DFT results

[r2SCAN shifted to the HSE06 gap] Ba3GeMgN4 in Pnna, No. 52: refractive index at long wavelengths = 2.40, electronic permittivity = 5.78, refractive index at 589 nm = 2.57, birefringence at long wavelengths = 0.029, birefringence at 589 nm = 0.042, onset of direct absorption at 1 per μm = 2.99 eV
[r2SCAN+rVV10 shifted to the HSE06 gap] K2S4SrTh in P2/m, No. 10: refractive index at long wavelengths = 2.09, electronic permittivity = 4.37, refractive index at 589 nm = 2.18, birefringence at long wavelengths = 0.105, birefringence at 589 nm = 0.127, Abbe number = 16
[r2SCAN+U shifted to the HSE06 gap] FeLi4O7Si2 in Cc, No. 9: refractive index at long wavelengths = 1.65, electronic permittivity = 2.72, refractive index at 589 nm = 1.67, birefringence at long wavelengths = 0.013, birefringence at 589 nm = 0.015, Abbe number = 55
[r2SCAN shifted to the HSE06 gap] Na2S2TeZr in C2/m, No. 12: refractive index at long wavelengths = 2.55, electronic permittivity = 6.50, refractive index at 589 nm = 3.06, birefringence at long wavelengths = 0.231, birefringence at 589 nm = 0.342, onset of direct absorption at 1 per μm = 2.04 eV
[r2SCAN+rVV10 shifted to the HSE06 gap] 1T-Br2CGd2: refractive index at long wavelengths = 2.80, electronic permittivity = 7.84, refractive index at 589 nm = 2.56, birefringence at long wavelengths = 0.475, birefringence at 589 nm = 0.219, onset of direct absorption at 1 per μm = 1.05 eV
[r2SCAN+U shifted to the HSE06 gap] BaCo2F8Mg in P-1, No. 2: refractive index at long wavelengths = 1.49, electronic permittivity = 2.22, refractive index at 589 nm = 1.50, birefringence at long wavelengths = 0.036, birefringence at 589 nm = 0.038, Abbe number = 72
[r2SCAN+U+rVV10 shifted to the HSE06 gap] CoF12Sb2 in P-1, No. 2: refractive index at long wavelengths = 1.51, electronic permittivity = 2.29, refractive index at 589 nm = 1.52, birefringence at long wavelengths = 0.005, birefringence at 589 nm = 0.005, Abbe number = 63
[r2SCAN+rVV10 shifted to the HSE06 gap] Ac2At2Ge in R-3m, No. 166: refractive index at long wavelengths = 3.15, electronic permittivity = 9.91, refractive index at 589 nm = 2.50, birefringence at long wavelengths = 0.526, birefringence at 589 nm = 0.855, onset of direct absorption at 1 per μm = 0.85 eV
[r2SCAN+rVV10 shifted to the HSE06 gap] Cl4PbZn in I4_1/amd, No. 141: refractive index at long wavelengths = 1.91, electronic permittivity = 3.63, refractive index at 589 nm = 1.96, birefringence at long wavelengths = 0.015, birefringence at 589 nm = 0.011, Abbe number = 24
[r2SCAN+rVV10 shifted to the HSE06 gap] Br2Cl2K2Sr in C2/m, No. 12: refractive index at long wavelengths = 1.67, electronic permittivity = 2.78, refractive index at 589 nm = 1.69, birefringence at long wavelengths = 0.024, birefringence at 589 nm = 0.025, Abbe number = 41
[r2SCAN shifted to the HSE06 gap] Ca3MgSn2 in Ibam, No. 72: refractive index at long wavelengths = 3.99, electronic permittivity = 15.9, refractive index at 589 nm = 4.71, birefringence at long wavelengths = 0.087, birefringence at 589 nm = 1.882, onset of direct absorption at 1 per μm = 0.84 eV
[r2SCAN+rVV10 shifted to the HSE06 gap] SiP in P-3m1: refractive index at long wavelengths = 2.97, electronic permittivity = 8.84, refractive index at 589 nm = 3.26, birefringence at long wavelengths = 0.261, birefringence at 589 nm = 0.281, onset of direct absorption at 1 per μm = 2.72 eV
[r2SCAN+rVV10 shifted to the HSE06 gap] CsRbSe2SiTe in C2/m, No. 12: refractive index at long wavelengths = 2.08, electronic permittivity = 4.34, refractive index at 589 nm = 2.19, birefringence at long wavelengths = 0.192, birefringence at 589 nm = 0.257, onset of direct absorption at 1 per μm = 2.98 eV
[r2SCAN shifted to the HSE06 gap+SOC] half-Heusler AuPbSc: refractive index at long wavelengths = 4.89, electronic permittivity = 23.9, refractive index at 589 nm = 5.03, onset of direct absorption at 1 per μm = 0.54 eV, calculated onset above band gap = 0.46 eV, onset of direct absorption at 10 per μm = 1.12 eV
[r2SCAN+U shifted to the HSE06 gap] CaCrF5 in P2_1/c, No. 14: refractive index at long wavelengths = 1.48, electronic permittivity = 2.19, refractive index at 589 nm = 1.49, birefringence at long wavelengths = 0.020, birefringence at 589 nm = 0.020, Abbe number = 67
[r2SCAN+rVV10 shifted to the HSE06 gap] F16H4Sb2Zn in P-1, No. 2: refractive index at long wavelengths = 1.44, electronic permittivity = 2.06, refractive index at 589 nm = 1.44, birefringence at long wavelengths = 0.033, birefringence at 589 nm = 0.034, Abbe number = 90